Simulation summary

| Formula | System | Functional | Remark | Result |
|---|---|---|---|---|
| non-crystalline In–Ga–Zn oxide with [In]:[Ga]:[Zn] = 10:1:1 | In atom (bonded to 6 O; to 5 O without the defect; 2.94 Å from the defect) at an O vacancy (charge +2; the missing O was bonded to 4 In; nearest metals In at 2.1 Å, In at 2.3 Å, In at 2.7 Å, In at 2.9 Å and In at 3.2 Å) | r²SCAN | such values missed their lab check, which had only other elements; a learned potential made the glass | quadrupole coupling constant C_Q of ¹¹⁵In -221 MHz; EFG tensor asymmetry 0.52 |
| amorphous InGaZnO4 | In atom (bonded to 5 O; 3.46 Å from the defect) at an O vacancy holding one H (charge -1; as H on metal; the missing O was bonded to 1 In, 1 Ga and 1 Zn; nearest metals In at 1.6 Å, Ga at 1.7 Å, Zn at 2.5 Å, Zn at 2.7 Å and Ga at 3.7 Å) | r²SCAN | such values missed their lab check, which had only other elements; a learned potential made the glass; metals trap two of the electrons, and in HSE06 such forms are almost never as stable as charge +1 | quadrupole coupling constant C_Q of ¹¹⁵In 194 MHz; EFG tensor asymmetry 0.62 |
| amorphous In2O3 | In atom (bonded to 6 O at 2.12 to 2.40 Å), defect-free, quenched sample 1 | r²SCAN | such values missed their lab check, which had only other elements; a learned potential made the glass | quadrupole coupling constant C_Q of ¹¹⁵In -181 MHz; EFG tensor asymmetry 0.56 |
| non-crystalline In–Ga–Zn oxide with [In]:[Ga]:[Zn] = 4:2:3 | In atom (bonded to 6 O at 2.11 to 2.34 Å), melt-quench model no. 3, without defects | HSE06 on r2SCAN geometries | such values missed their lab check, which had only other elements; a learned potential made the glass | quadrupole coupling constant C_Q of ¹¹⁵In -240 MHz |
| non-crystalline In–Ga–Zn oxide with [In]:[Ga]:[Zn] = 2:1:3 | In atom (bonded to 6 O; 2.72 Å from the defect) at interstitial H (charge -1; as a hydroxyl; nearest metals Zn at 2.5 Å, Zn at 2.6 Å, In at 2.7 Å, In at 2.9 Å and Zn at 2.9 Å) | r²SCAN | such values missed their lab check, which had only other elements; a learned potential made the glass; it may ionize in a larger cell; metals trap two of the electrons, and in HSE06 such forms are almost never as stable as charge +1 | quadrupole coupling constant C_Q of ¹¹⁵In -221 MHz; EFG tensor asymmetry 0.41 |
| non-crystalline In–Ga–Zn oxide with [In]:[Ga]:[Zn] = 2:1:1 | In atom (bonded to 5 O; 3.68 Å from the defect) at an O vacancy holding one H (charge -1; as H on metal; the missing O was bonded to 3 In and 1 Ga; nearest metals In at 1.8 Å, In at 2.4 Å, Ga at 2.6 Å, In at 3.5 Å and In at 3.6 Å) | LAK on r2SCAN geometries | such values missed their lab check, which had only other elements; a learned potential made the glass; it may ionize in a larger cell; metals trap two of the electrons, and in HSE06 such forms are almost never as stable as charge +1; includes a lasting rearrangement of the glass | quadrupole coupling constant C_Q of ¹¹⁵In -86 MHz |
| amorphous In-Ga-Zn oxide (In:Ga:Zn = 4:1:1) | In atom (bonded to 5 O at 2.05 to 2.23 Å), defect-free, quenched sample 1 | HSE06 on r2SCAN geometries | such values missed their lab check, which had only other elements; a learned potential made the glass; the sign means little, as η is near 1 | quadrupole coupling constant C_Q of ¹¹⁵In 324 MHz |
| non-crystalline In-Ga oxide of metal composition In:Ga = 3:1 | In atom (bonded to 6 O; 3.54 Å from the defect) at interstitial H (charge -1; as H on metal; nearest metals In at 1.8 Å, In at 2.2 Å, In at 2.5 Å, In at 3.0 Å and In at 3.1 Å) | HSE06 on r2SCAN geometries | such values missed their lab check, which had only other elements; a learned potential made the glass; usually not the lowest form at this charge; the sign means little, as η is near 1 | quadrupole coupling constant C_Q of ¹¹⁵In -236 MHz |
| non-crystalline In-Ga oxide of metal composition In:Ga = 2:1 | In atom (bonded to 6 O; 2.59 Å from the defect) at interstitial H (charge -1; as a hydroxyl; nearest metals In at 2.5 Å, Ga at 2.5 Å, In at 2.6 Å, In at 2.6 Å and In at 2.9 Å) | r²SCAN | such values missed their lab check, which had only other elements; a learned potential made the glass; it may ionize in a larger cell; metals trap two of the electrons, and in HSE06 such forms are almost never as stable as charge +1; includes a lasting rearrangement of the glass | quadrupole coupling constant C_Q of ¹¹⁵In -116 MHz; EFG tensor asymmetry 0.68 |
| non-crystalline In-Ga oxide of metal composition In:Ga = 1:5 | In atom (bonded to 5 O and 1 H; to 6 O without the defect; 2.08 Å from the defect) at an O vacancy holding one H (charge -1; as H on metal; the missing O was bonded to 1 In and 3 Ga; nearest metals Ga at 1.5 Å, Ga at 2.1 Å, Ga at 2.1 Å, In at 2.3 Å and In at 3.5 Å) | r²SCAN | such values missed their lab check, which had only other elements; a learned potential made the glass; metals trap two of the electrons, and in HSE06 such forms are almost never as stable as charge +1 | quadrupole coupling constant C_Q of ¹¹⁵In 197 MHz; EFG tensor asymmetry 0.64 |
| non-crystalline In–Ga–Zn oxide with [In]:[Ga]:[Zn] = 1:3:2 | In atom (bonded to 5 O; 3.32 Å from the defect) at an O vacancy holding one H (charge +1; as H on metal; the missing O was bonded to 1 In and 2 Ga; nearest metals Ga at 1.9 Å, Ga at 1.9 Å, In at 2.7 Å, Zn at 3.4 Å and In at 3.5 Å) | r²SCAN | such values missed their lab check, which had only other elements; a learned potential made the glass | quadrupole coupling constant C_Q of ¹¹⁵In -236 MHz; EFG tensor asymmetry 0.59 |
| non-crystalline In-Zn oxide of metal composition In:Zn = 1:1 | In atom (bonded to 6 O; 3.89 Å from the defect) at interstitial H (charge -1; as H on metal; nearest metals In at 1.7 Å, In at 1.9 Å, In at 2.7 Å, In at 2.8 Å and In at 3.4 Å) | HSE06 on r2SCAN geometries | such values missed their lab check, which had only other elements; a learned potential made the glass; usually not the lowest form at this charge; the sign means little, as η is near 1 | quadrupole coupling constant C_Q of ¹¹⁵In 272 MHz |
| non-crystalline In–Ga–Zn oxide with [In]:[Ga]:[Zn] = 2:3:1 | In atom (bonded to 6 O; 2.72 Å from the defect) at an O vacancy holding two H (charge +2; as one H on metal and a hydroxyl; the missing O was bonded to 2 In, 1 Ga and 1 Zn; nearest metals Ga at 1.8 Å, In at 2.2 Å, Zn at 2.5 Å, In at 2.5 Å and In at 3.6 Å) | r²SCAN | such values missed their lab check, which had only other elements; a learned potential made the glass; the sign means little, as η is near 1 | quadrupole coupling constant C_Q of ¹¹⁵In 282 MHz; EFG tensor asymmetry 0.90 |
| non-crystalline In-Zn oxide of metal composition In:Zn = 5:1 | In atom (bonded to 5 O at 2.05 to 2.19 Å), melt-quench model no. 2, without defects | HSE06 on r2SCAN geometries | such values missed their lab check, which had only other elements; a learned potential made the glass | quadrupole coupling constant C_Q of ¹¹⁵In -205 MHz |
| non-crystalline In–Ga–Zn oxide with [In]:[Ga]:[Zn] = 3:1:2 | In atom (bonded to 6 O; 2.90 Å from the defect) at interstitial H (charge +1; as a hydroxyl; nearest metals Zn at 2.2 Å, Ga at 2.5 Å, In at 2.6 Å, In at 2.9 Å and In at 2.9 Å) | LAK on r2SCAN geometries | such values missed their lab check, which had only other elements; a learned potential made the glass | quadrupole coupling constant C_Q of ¹¹⁵In -279 MHz |
| non-crystalline In–Ga–Zn oxide with [In]:[Ga]:[Zn] = 5:1:6 | In atom (bonded to 4 O; 3.89 Å from the defect) at an O vacancy (charge +2; the missing O was bonded to 2 In and 1 Ga; nearest metals In at 2.2 Å, Ga at 2.5 Å, Zn at 3.2 Å, Zn at 3.3 Å and In at 3.3 Å) | HSE06 on r2SCAN geometries | such values missed their lab check, which had only other elements; a learned potential made the glass; includes a lasting rearrangement of the glass; the sign means little, as η is near 1 | quadrupole coupling constant C_Q of ¹¹⁵In -195 MHz |
| non-crystalline In–Ga–Zn oxide with [In]:[Ga]:[Zn] = 3:1:1 | In atom (bonded to 5 O at 2.09 to 2.36 Å), melt-quench model no. 4, without defects | r²SCAN | such values missed their lab check, which had only other elements; a learned potential made the glass | quadrupole coupling constant C_Q of ¹¹⁵In 124 MHz; EFG tensor asymmetry 0.62 |
| non-crystalline In-Zn oxide of metal composition In:Zn = 2:1 | In atom (neighbours O at 2.04, 2.11, 2.21 and 2.36 Å; H at 1.82 Å; nearest metal Zn at 3.10 Å; 1.82 Å from the defect) at interstitial H (charge -1; as H on metal; nearest metals In at 1.8 Å, In at 2.1 Å, In at 2.7 Å, Zn at 3.1 Å and Zn at 3.4 Å) | HSE06 on r2SCAN geometries | such values missed their lab check, which had only other elements; a learned potential made the glass; usually not the lowest form at this charge | quadrupole coupling constant C_Q of ¹¹⁵In -397 MHz; EFG tensor asymmetry 0.30 |
| non-crystalline In–Ga–Zn oxide with [In]:[Ga]:[Zn] = 2:2:1 | In atom (bonded to 5 O at 2.04 to 2.35 Å), melt-quench model no. 6, without defects | r²SCAN | such values missed their lab check, which had only other elements; a learned potential made the glass | quadrupole coupling constant C_Q of ¹¹⁵In -337 MHz; EFG tensor asymmetry 0.44 |
| non-crystalline In-Zn oxide of metal composition In:Zn = 1:2 | In atom (with a share of the trapped electrons; neighbours O at 2.18, 2.20, 2.28 and 2.43 Å; nearest metal Zn at 2.93 Å; 1.95 Å from the defect) at an O vacancy (charge 0; the missing O was bonded to 1 In and 3 Zn; nearest metals In at 1.9 Å, Zn at 2.0 Å, Zn at 2.5 Å, Zn at 2.6 Å and Zn at 3.3 Å) | r²SCAN | such values missed their lab check, which had only other elements; a learned potential made the glass; the structure isn't a minimum in HSE06; includes a lasting rearrangement of the glass | quadrupole coupling constant C_Q of ¹¹⁵In -263 MHz; EFG tensor asymmetry 0.80 |
| non-crystalline In–Ga–Zn oxide with [In]:[Ga]:[Zn] = 5:1:3 | In atom (bonded to 6 O; to 5 O without the defect; 2.45 Å from the defect) at interstitial H (charge -1; as a hydroxyl; nearest metals Ga at 2.4 Å, In at 2.4 Å, In at 2.7 Å, Ga at 2.9 Å and In at 2.9 Å) | HSE06 on r2SCAN geometries | such values missed their lab check, which had only other elements; a learned potential made the glass; the structure isn't a minimum in HSE06; metals trap two of the electrons, and in HSE06 such forms are almost never as stable as charge +1; includes a lasting rearrangement of the glass | quadrupole coupling constant C_Q of ¹¹⁵In -134 MHz |
| amorphous In-Ga-Zn oxide (In:Ga:Zn = 1:2:1) | In atom (bonded to 6 O at 2.09 to 2.24 Å), defect-free, quenched sample 1 | LAK on r2SCAN geometries | such values missed their lab check, which had only other elements; a learned potential made the glass | quadrupole coupling constant C_Q of ¹¹⁵In 65 MHz |
| amorphous In-Ga-Zn oxide (In:Ga:Zn = 2:1:2) | In atom (bonded to 5 O; 3.29 Å from the defect) at interstitial H (charge -1; as H on metal; nearest metals Ga at 1.6 Å, Ga at 2.1 Å, Zn at 2.9 Å, Ga at 3.2 Å and Ga at 3.2 Å) | HSE06 on r2SCAN geometries | such values missed their lab check, which had only other elements; a learned potential made the glass; usually not the lowest form at this charge | quadrupole coupling constant C_Q of ¹¹⁵In 296 MHz |